Calculated properties

HSE06+D3(BJ) run on NbTe5 in Cmcm, neutral niobium self-interstitial, 36-site supercell finished: density of states within about 0.4 eV of the Fermi level = 0.231 states/eV per atom
PBEsol run on Co5Pt4Ni4 in I4/m finished: density of states within about 0.4 eV of the Fermi level = 1.200 states/eV per atom, spin polarisation near the Fermi level = -51.73 %, largest spin moment on one atom = 1.818 μB
HSE06 run on NbGeAs in P4/nmm, neutral Nb-on-Ge antisite, 24-atom cell finished: density of states within about 0.4 eV of the Fermi level = 0.253 states/eV per atom
BEEF-vdW run on TaMo2VS8 in P-6m2 finished: density of states within about 0.4 eV of the Fermi level = 0.292 states/eV per atom, spin polarisation near the Fermi level = -19.35 %, largest spin moment on one atom = 0.907 μB
HSE06 run on D022 Al3Ti, palladium substituting for aluminum (site 2 of 2), substituted fraction x = 1/27 finished: density of states within about 0.4 eV of the Fermi level = 0.414 states/eV per atom
HSE06 run on Mn4NbZr in F-43m, neutral antisite niobium on the manganese sublattice, 24-site supercell finished: density of states within about 0.4 eV of the Fermi level = 0.439 states/eV per atom, spin polarisation near the Fermi level = 9.02 %, net spin moment of the cell = 37.23 μB, largest spin moment on one atom = 3.445 μB
MS-B86bl run on AgAu5Sb in P4/mmm finished: density of states within about 0.4 eV of the Fermi level = 0.366 states/eV per atom
PBEsol run on Ga2Pd8Ge in Immm, neutral antisite gallium on the palladium sublattice (next to 2 Ga, 2 Ge and 8 Pd), 33-site supercell finished: density of states within about 0.4 eV of the Fermi level = 0.360 states/eV per atom
r2SCAN run on Ag2Te2S in P-1, Bi substituting for Te (next to 3 Ag and 1 Te), 1 in 12 finished: density of states within about 0.4 eV of the Fermi level = 0.370 states/eV per atom
rMS-RPBEl run on PuNTe in P4/nmm, Sb substituting for Te, 25% Sb finished: density of states within about 0.4 eV of the Fermi level = 1.644 states/eV per atom, spin polarisation near the Fermi level = 83.53 %, net spin moment of the cell = 16.36 μB, largest spin moment on one atom = 4.419 μB
LDA run on A15 SnV3 finished: density of states within about 0.4 eV of the Fermi level = 1.374 states/eV per atom
HSE06 run on TaEuO4 in C2/c, nitrogen substituting for oxygen (3-fold site), substituted fraction x = 1/16 finished: density of states within about 0.4 eV of the Fermi level = 0.000 states/eV per atom, net spin moment of the cell = 23 μB, largest spin moment on one atom = 5.976 μB
r2SCAN run on In3TeSeS2 in P-1 finished: density of states within about 0.4 eV of the Fermi level = 0.203 states/eV per atom, energy of mixing from In3Se2S2 and In3Te2S2 in the C2/m structure = 3.516 meV/atom
HSEsol run on SnCu2MgSe4 in P-42m (remark: doubtful: the average over energy may be far from the value at the Fermi level itself, and can even change the other way) finished: density of states within about 0.4 eV of the Fermi level = 0.041 states/eV per atom
r²SCAN+SOC run on Sc2MoGa5 in I4mm, neutral Mo vacancy, 32-atom cell finished: density of states within about 0.4 eV of the Fermi level = 0.399 states/eV per atom
PBEsol run on SrMg2InGe in I4mm, neutral Mg-on-In antisite, 25-atom cell finished: density of states within about 0.4 eV of the Fermi level = 0.284 states/eV per atom
r²SCAN+SOC run on Zr5TaSi4 in P4/m, neutral Si vacancy, 30-atom cell finished: density of states within about 0.4 eV of the Fermi level = 0.667 states/eV per atom
r²SCAN+SOC run on La3Te4 in I-43d, sulfur substituting for tellurium, substituted fraction x = 1/16 finished: density of states within about 0.4 eV of the Fermi level = 0.785 states/eV per atom
HSE06 run on Rh3Si in I4/mcm, indium substituting for silicon, substituted fraction x = 1/8 finished: density of states within about 0.4 eV of the Fermi level = 0.572 states/eV per atom
r2SCAN run on Zr5Sb3Se in P6_3/mcm, neutral zirconium vacancy defect (5-fold site), 36-site supercell finished: density of states within about 0.4 eV of the Fermi level = 0.567 states/eV per atom
BEEF-vdW run on HfZr3MoC5 in R3m, F substituting for C (site 3 of 5), 1 in 15 finished: density of states within about 0.4 eV of the Fermi level = 0.281 states/eV per atom
MS2 run on Ni5Sc in P6/mmm finished: density of states within about 0.4 eV of the Fermi level = 0.785 states/eV per atom, spin polarisation near the Fermi level = -40.54 %, largest spin moment on one atom = 0.471 μB
r2SCAN run on Fe3MgO4 in Pm-3m finished: density of states within about 0.4 eV of the Fermi level = 0.610 states/eV per atom, spin polarisation near the Fermi level = -99.95 %, largest spin moment on one atom = 3.666 μB, energy of mixing from FeO and MgO in the Fm-3m structure = 37.68 meV/atom
PBEsol run on D0c AlPt3, nickel substituting for aluminum, dopant: Ni, 25% finished: density of states within about 0.4 eV of the Fermi level = 0.919 states/eV per atom, spin polarisation near the Fermi level = -12.63 %, net spin moment of the cell = 1.104 μB, largest spin moment on one atom = 0.636 μB
v2-sregTM run on Al8AgNi6Pt in Cmmm, neutral antisite silver on the nickel sublattice (site 3 of 3), 32-site supercell finished: density of states within about 0.4 eV of the Fermi level = 0.349 states/eV per atom
r2SCAN run on Pt5Au in P4/mmm, Ni substituting for Pt (site 3 of 3), 10% Ni finished: density of states within about 0.4 eV of the Fermi level = 1.093 states/eV per atom, spin polarisation near the Fermi level = -15.93 %, net spin moment of the cell = 2.443 μB, largest spin moment on one atom = 1.045 μB
PBEsol run on Al16Ir7Ti6 in Fm-3m, indium substituting for iridium (site 2 of 2), substituted fraction x = 1/7 finished: density of states within about 0.4 eV of the Fermi level = 0.358 states/eV per atom
PBEsol run on Al2Mo2Ti in P4/mbm finished: density of states within about 0.4 eV of the Fermi level = 0.438 states/eV per atom
r2SCAN run on AgCo4Ta in F-43m finished: density of states within about 0.4 eV of the Fermi level = 0.951 states/eV per atom, spin polarisation near the Fermi level = -52.04 %, largest spin moment on one atom = 1.728 μB
PBEsol run on SnPt2LaP in Cmme, arsenic substituting for phosphorus, substituted fraction x = 1/6 (remark: doubtful: the average over energy may be far from the value at the Fermi level itself, and can even change the other way) finished: density of states within about 0.4 eV of the Fermi level = 0.474 states/eV per atom
HSE06 run on Y6Ge2Se3S in P-1, neutral antisite sulfur on the germanium sublattice, 36-site supercell finished: density of states within about 0.4 eV of the Fermi level = 0.271 states/eV per atom
SCAN run on W2B in I4/mcm, chromium substituting for tungsten, substituted fraction x = 1/16 finished: density of states within about 0.4 eV of the Fermi level = 0.519 states/eV per atom